Computed values

Compound & Symmetry & System & Theory & Remark & Result \\
\hline
hexagonal BBaF₂GaO₃ & P6₃/m & neutral vacancy on the gallium sublattice, Ga-rich growth conditions & DFT-r2SCAN & - & defect formation energy 9.8 eV \\
CuVO3 & Pnma & - & DFT-r2SCAN & - & shear modulus 27 GPa; Young's modulus 68 GPa \\
SrY2Sc7As2S8 & C2/m & - & DFT-r2SCAN & - & energy of formation -2.0 eV/atom \\
rhombohedral CuGe₆Te₇ & R3̄ & - & r2SCAN+rVV10 & - & volume 28 Å³/atom \\
hexagonal CuRbSe & P6₃/mmc & - & the study of doping limits (r2SCAN, against HSE06's band edges) & - & p-type doping limit above the valence-band top -1.26 eV; n-type doping limit below the conduction-band bottom 0.78 eV \\
monoclinic BeCd₂S₄Zn & Pc & - & DFT-r2SCAN & - & theoretical band gap 2.5 eV \\
PbGa7O9F7 & P2 & - & r2SCAN+rVV10 & - & density 6.11 g/cm³; energy above competing phases 84 meV/atom; cohesive energy 4.56 eV/atom \\
(101̄0)-oriented trigonal C₂₆Ca₂₇Se₉Si surface & P3m1 & - & DFT-r2SCAN & may be polar & surface energy 0.9 J/m2 \\
rhombohedral La₃O & R3̄c & - & a learned potential, on slabs that it relaxed and DFT didn't & - & mean surface energy of the equilibrium shape, from slabs that a learned potential relaxed and DFT didn't 0.90 J/m²; share of the equilibrium shape on its main form of face, from slabs that a learned potential relaxed and DFT didn't 51 %; flatness of the equilibrium shape, from slabs that a learned potential relaxed and DFT didn't 1; elongation of the equilibrium shape, from slabs that a learned potential relaxed and DFT didn't 1.12; sphericity of the equilibrium shape, from slabs that a learned potential relaxed and DFT didn't 0.96 \\
MgNi & P4/nmm & - & DFT-r2SCAN & the magnetic order is undecided & net moment 0.0 μB/atom \\
cubic In₂PRh₃ & P4₁32 & - & DFT-PBEsol & - & bulk modulus 182 GPa \\
tetragonal BiLaSe & P4/nmm & - & r2SCAN+rVV10 & - & density 8.07 g/cm³; energy above competing phases -73 meV/atom; cohesive energy 4.84 eV/atom; states at Fermi level 0.06 per eV per atom \\
Ti3Cu2Ag & P4/nmm & - & DFT-r2SCAN & - & bulk modulus 125 GPa \\
NaAgAl2Se4 & I-4 & - & r2SCAN+rVV10 & - & net moment 0.0 μB/atom \\
(021̄)-oriented triclinic Ca₂O₈Zr₃ surface & P1̄ & - & DFT-r2SCAN & - & adsorption energy of whole H2 in r2SCAN -0.14 eV \\
monoclinic MoO₆Sc₂ & P2/c & fluorine at an interstitial site & the study of a defect (r2SCAN, against HSE06's band edges) & - & defect's formation energy in mid-gap, under the growth that favours it 2.38 eV; mid-gap cost of interstitial F from its element -0.76 eV \\
tetragonal GeLaSc & I4/mmm & - & DFT-r2SCAN & - & density 5.45 g/cm³; energy above competing phases -33 meV/atom; states at Fermi level 0.51 per eV per atom \\
rhombohedral CaFN₃Th₂ & R3̄m & - & r2SCAN+rVV10 & - & net moment 0.0 μB/atom \\
(011)-oriented orthorhombic Ga₄PtRu₂ surface & Amm2 & - & DFT-r2SCAN & - & surface energy 1.3 J/m2 \\
monoclinic K₂Se₄ZnZr & Cm & elements: metals & r2SCAN+rVV10 & - & energy of the cheapest swap of two unlike atoms 1.75 eV \\
rhombohedral Hf₅Mg₃O₁₃ & R3̄ & - & DFT-r2SCAN & - & energy of formation -3.5 eV/atom \\
(001)-oriented tetragonal Ba₄Cs₂CuSi₂₉Zn₄ surface & I4̄ & - & DFT-r2SCAN & - & surface energy 0.9 J/m2 \\
rhombohedral Ge₃O₉Sc₂ & R3̄c & - & DFT-HSE06 & - & energy of formation -2.2 eV/atom \\
TiSi2O6 & C2 & interstitial He & DFT-r2SCAN & - & binding energy of one added He atom -0.33 eV; volume that one added He atom takes up 9.0 Å³; change of the cell's net moment with one He atom added 0.00 μB \\